compound; symmetry; case; functional; remark; result
ordered HfNI0.5Br0.5; -; freestanding sheet, bilayer, parallel stacking, I over Br; r2SCAN+rVV10; doubtful; electron affinity (EA) 4.78 eV
CsRbSe; P4/nmm; m/n superlattice, m = 1, n = 1; r²SCAN; doubtful; harmonic average of the effective mass of holes over crystal directions 2.457 m_0
MnCoPtNi; Pmmm; -; PET-OMat-S (machine-learned potential); -; atomic volume 12.5 Å³ per atom
Mn3Fe3SnGe; P-6m2; m/n superlattice, m = 1, n = 1; MACE-MPA-0 (machine-learned potential); -; atomic volume 13.0 Å³ per atom
ordered In0.5Ga0.5P0.5As0.5; P-4m2; m/n superlattice, m = 2, n = 2; r²SCAN; -; bulk modulus K 70 GPa
ordered Sr3Sn0.5Ge0.5O; Pmma; m/n superlattice, m = 2, n = 2; PBE+D3; -; E_form -1.50 eV per atom
CuPt-ordered GaAs0.5Sb0.5; -; -; GGA-PBE; -; E_form -0.22 eV per atom
Zn6SSe5; Cm; -; GGA-PBE; -; harmonic average of the effective mass of holes over crystal directions 0.242 m_0